{"formula": "amorphous In-Ga-Zn-O (In:Ga:Zn = 2:3:1)", "case": "O atom (bonded to 2 In, 1 Ga and 1 Zn; 3.00 Å from the defect) at interstitial H (charge -1; as H on metal; nearest metals Ga at 1.9 Å, In at 1.9 Å, Ga at 3.0 Å, Ga at 3.2 Å and Ga at 3.3 Å)", "xc": "LAK on r²SCAN geometries", "remark": "such values missed their lab check; a learned potential made the glass; usually not the lowest form at this charge", "¹⁷O QCC (C_Q) [MHz]": -4.72}